Compound	Space group	Case	Method	Result
Ca3Gd9Al13Si7O44N4	C2	-	r2SCAN meta-GGA	bulk elastic modulus 180 GPa
CaPtIn2	Cmcm	neutral V(In) defect, In-rich	r2SCAN meta-GGA	defect formation energy 1.8 eV
Ba3PtO4	Pmm2	-	HSEsol	magnetic moment 0.0 μB per atom
NaLiRh5CuAu4In20	Cm	-	r2SCAN meta-GGA	E_f -0.4 eV atom⁻¹